First-principles data

Formula; Space group; Case; Functional; Remark; ¹⁴N nuclear quadrupole coupling constant [MHz]; Spin-up minus spin-down electron count in the atom's Voronoi cell [electrons]
wurtzite GaN; P63mc; interstitial Ir, charge +2, spin 1/2, about Cs symmetry, nucleus: N with 4 Ga at 1.89 to 1.95 Å, 4.05 Å from the atom with the most spin; r2SCAN on HSE06 geometries; this charge is never the stable one; 0.57; 0.047
aluminium nitride; -; Be_Al-Ge_Al, charge -1, spin 1/2, about Cs symmetry, nucleus: N with 1 Be at 1.79 Å, 2 Al at 1.89 Å and 1 Ge at 1.95 Å, 1.95 Å from the atom with the most spin; r2SCAN on HSE06 geometries; this charge is never the stable one; 1.70; 0.139